With r²SCAN with semicore states, we obtain for a Zn atom (bonded to 5 O at 2.03 to 2.35 Å) in am-InGaZnO₄ (defect-free, melt-quenched sample 5) (remark: such values missed their lab check; a learned potential made the glass) a ⁶⁷Zn quadrupole coupling constant (C_Q) of -8.9 MHz.